r2SCAN+rVV10 gives Ge3AsTe4 (Imm2) a mass per unit volume of 6.40 g cm⁻³, a decomposition energy (negative if stable) of 84 meV atom⁻¹, an atomization energy per atom of 3.13 eV atom⁻¹ and a DOS at the Fermi level of 0.32 per eV per atom.

DFT (r2SCAN) predicts that CaAl2O4 (P21/m, no. 11) has a mass per unit volume of 3.64 g cm⁻³, a decomposition energy (negative if stable) of -13 meV atom⁻¹ and an atomization energy per atom of 6.27 eV atom⁻¹. When CaAl2O4 (orthorhombic) is measured, the density is 2.98 g/cm³ (single crystal).

DFT (r2SCAN) predicts that Sr2ThO4 (Pbam, no. 55) has a mass per unit volume of 6.56 g cm⁻³, a decomposition energy (negative if stable) of 28 meV atom⁻¹ and an atomization energy per atom of 6.46 eV atom⁻¹.

DFT (r2SCAN) predicts that Pd7SnSb2 (I4/mmm, no. 139) has a mass per unit volume of 10.25 g cm⁻³, a decomposition energy (negative if stable) of 30 meV atom⁻¹, an atomization energy per atom of 4.15 eV atom⁻¹ and a DOS at the Fermi level of 0.27 per eV per atom.